Simulation summary

* Mn2Co4AlGe in R-3m, #166, Mg on the Mn site, 1 in 8: BEEF-vdW DOS near EF (about ±0.4 eV) 0.551 states/eV per atom, spin polarisation in the vicinity of the Fermi level 59.89 %, total spin magnetic moment of the cell 31.15 μ_B, largest on-site spin moment 2.862 μ_B
* NiCu2In in P4/mmm, #123: PBEsol DOS near EF (about ±0.4 eV) 0.447 states/eV per atom
* RhBi2 in P-1, #2: PBEsol DOS near EF (about ±0.4 eV) 0.347 states/eV per atom
* YPd8Ga4 in C2/m, #12, neutral interstitial Pd, 26-atom cell: r²SCAN DOS near EF (about ±0.4 eV) 0.359 states/eV per atom
* YHfCo4 in F-43m, #216, La on the Y site, 1 in 4: MS0 DOS near EF (about ±0.4 eV) 0.590 states/eV per atom, spin polarisation in the vicinity of the Fermi level 1.79 %, total spin magnetic moment of the cell 13.11 μ_B, largest on-site spin moment 1.053 μ_B
* Sc8As3Se4 in C2/m, #12, Ga on the As site (site 2 of 2), 1 in 6: r²SCAN DOS near EF (about ±0.4 eV) 0.450 states/eV per atom
* ThIrSi3 in I4mm, #107, under -2% of biaxial strain in the (001) plane (on the ordered crystal's own axes): LDA DOS near EF (about ±0.4 eV) 0.398 states/eV per atom
* 4H-Ag in P63/mmc, #194, Ca on a lattice site (site 2 of 2), 1 in 36: r²SCAN (remark: doubtful) DOS near EF (about ±0.4 eV) 0.254 states/eV per atom
* Ag5ZnIn in P4/mmm, #123: HSE03 DOS near EF (about ±0.4 eV) 0.306 states/eV per atom
* ordered Hf0.5Ti1.5C in P-3m1, #164, Mn on the Hf site, 25% Mn: mBEEF DOS near EF (about ±0.4 eV) 0.752 states/eV per atom, spin polarisation in the vicinity of the Fermi level -0.61 %, total spin magnetic moment of the cell 3.003 μ_B, largest on-site spin moment 2.792 μ_B
* ordered NbWS2.5Te1.5 in P3m1, #156, neutral S on the Te site (site 2 of 3), 36-atom cell: HISS DOS near EF (about ±0.4 eV) 0.341 states/eV per atom
* LaFe3Ge2 in P63/mmc, #194: optPBE-vdW DOS near EF (about ±0.4 eV) 0.827 states/eV per atom, spin polarisation in the vicinity of the Fermi level -21.09 %, largest on-site spin moment 2.406 μ_B